crystal  symmetry  case  method  remark  result
Pb2CGe  #160  shear strain of +3.6% between the [0001] and [1-100] directions  SCAN  doubtful: it includes the strain energy of another functional's geometry  strain energy 2.355 meV/atom
Na3Ag2Cl5  #12  under uniaxial strain of -0.75% in the [001] direction  PET-OMat-S (machine-learned potential)  -  strain energy 0.121 meV/atom; uniaxial stress (tension positive) -0.224 GPa
Sr2ZrPbO6  #25  -  SevenNet-l3i5 (machine-learned potential)  -  atomic volume 15.4 Å^3/atom
ScIn3N4  #156  -  PBEsol  -  atomic volume 15.1 Å^3/atom